We ran r²SCAN+U+rVV10 on FeBr2Cl (Imm2) and found that its Curie Weiss temperature is -52 K. We ran r²SCAN+U on manganotantalite (MnTa₂O₆) and found that its Curie Weiss temperature is -11 K. When MnTa2O6 (Pbcn) is measured, the Curie-Weiss temperature is -22 K (ceramic, Curie-Weiss fit 90-300 K). When GdCoTeO₆ (#163) is calculated with r²SCAN+U, the Curie Weiss temperature is -0.29 K. When Zr₂CoCuZn (#11) is calculated with DFT (r2SCAN), the Curie Weiss temperature is -100 K.